Calculated properties

[sX-LDA] Hg2Al3 (P-3m1): theoretical E_g = 0.0 eV
[r2SCAN] BaSrAgBi (F-43m), +2% biaxial strain parallel to (111): energy difference ΔE with respect to the unstrained lattice = 4.483 meV/atom, mean in-plane stress σ_∥ (positive = tensile) = 1.085 GPa
[r2SCAN] ZrPdSi (P63mc): transverse sound velocity v_t of the polycrystalline aggregate = 3.163 km/s, Debye temperature from elastic constants = 408.1 K
[HSE06] Y4AsSb2Se (Imma), Imma order with 62% unlike pairs: electronic density of states near the Fermi level (within about 0.4 eV) = 0.221 states/eV per atom